## GaInTe2, two-dimensional crystal
PBEsol results
remark: doubtful
electron affinity: 3.94 eV

## orthorhombic Zr2TiHfO8 (space group C222)
PBEsol results
lattice constant a: 5.558 Å
lattice constant b: 10.39 Å
lattice constant c: 5.565 Å
density: 5.546 g/cm³
mean distance to the nearest neighbour: 2.004 Å

## rhombohedral Ge9Si (space group R3m), -1.5% biaxial strain in (0001), no Poisson relaxation
PBE0 results
remark: doubtful: the k-mesh, or the interpolation on it, may be too coarse
calculated band gap: 1.51 eV

## rhombohedral Fe2RuBiO6 (space group R3)
CHGNet 0.3.0 (machine-learned potential) results
bulk modulus: 97 GPa

## VCoSi (space group F-43m), +1% biaxial strain in the (001) plane
PBEsol results
lowest optical phonon at the zone centre (negative if imaginary): 296.5 cm⁻¹

## orthorhombic Ni3Pd2PtMn2 (space group Pmm2)
PET-OMat-S (machine-learned potential) results
formation energy: -0.20 eV per atom

## Ga3InO6 (space group R3)
r2SCAN results
remark: doubtful
hole mass (harmonic mean over directions): 1.512 m_e

## monoclinic Cd4SSe2Te (space group Pm)
r2SCAN results
volume: 29.5 Å³ per atom

## brookite (titanium dioxide), -0.8% isotropic strain within the (010) plane
PBEsol results
mean electron effective mass: 1.52 electron masses
measured: unstrained TiO2 (anatase, I41/amd): electron mass = 1 m_e (approximate)

## gallium arsenide, -2.4% biaxial strain in (001), no Poisson relaxation
PET-OMat-S (machine-learned potential) results
energy relative to the unstrained cell: 12.54 meV/atom
mean in-plane stress, positive in tension: -3.696 GPa

## rhombohedral TaHfC2 (space group R-3m)
PBE results
density of states within about 0.2 eV of the Fermi level: 0.284 states/eV per atom
mean Fermi velocity: 7.437 10⁵ m/s

## hexagonal ScTlS2 (space group P6_3/mmc), +2% biaxial strain in (0001), no Poisson relaxation
GW (G0W0@PBEsol) results
calculated smallest direct gap: 2.938 eV